Formula  Space group  Case  Method  Remark  Result
ordered Ta0.5Nb0.5N  P4/mmm  -  r²SCAN  doubtful  DOS within ~0.2 eV of EF 0.438 states/eV per atom; average Fermi velocity 8.298 10⁵ m/s
CoAgSi2  Pmc21  -  r²SCAN  -  DOS within ~0.2 eV of EF 0.348 states/eV per atom
PdIn  Pm-3m  -3% uniaxial strain along [110]  DFT-LDA  -  DOS within ~0.2 eV of EF 0.353 states/eV per atom; average Fermi velocity 10.20 10⁵ m/s
silver carbide (AgC6)  P6/mmm  -  PW91  -  DOS within ~0.2 eV of EF 0.129 states/eV per atom
Pt2Ge  P63/mmc  at 6 GPa  optB86b-vdW  -  DOS within ~0.2 eV of EF 0.604 states/eV per atom
CdSbTe3  C2/m  -  optB88-vdW  doubtful  DOS within ~0.2 eV of EF 0.230 states/eV per atom
dicopper telluride (Cu2Te)  Fm-3m  -  GGA-PBE  doubtful  DOS within ~0.2 eV of EF 0.048 states/eV per atom
KSn2PCl6  P4/mmm  -  GGA-PBE  -  DOS within ~0.2 eV of EF 1.505 states/eV per atom